Ir2PtGe4 (C2/m), (001) surface, 11.3 Å film | SOGGA | work function 4.69 eV
Sc4AgZn (P4/mmm), (110) surface, 4.6 Å film | r²SCAN+rVV10 | work function 3.30 eV
BaAg2GaSn (P4/nmm), (100) surface, 9.5 Å film | vdW-DF3-opt2 | work function 3.75 eV
WRu₂Ga intermetallic (P4/mmm, no. 123), (110) surface, 4.2 Å slab | r2SCAN | work function 4.91 eV
ZrAu₂ intermetallic, slab cut parallel to the (110) plane, slab thickness of about 10 Å | vdW-DF-cx | work function 4.50 eV
ordered WSe₁.₅Te₀.₅, sulfur substituting for selenium (SSe) (site 1 of 3) in a sheet, 5.56% S-doped | PBEsol (remark: doubtful) | work function 4.97 eV
Au2GaSb (I-42d), (110) surface, 9.6 Å film | HSE06 (remark: doubtful: the cell's symmetry or starting geometry may have kept it from a lower structure) | work function 4.71 eV
La₂Mo₂C₃ (lanthanum molybdenum carbide) (C2/m, no. 12), (010) surface, 3.4 Å slab | r2SCAN | work function 2.03 eV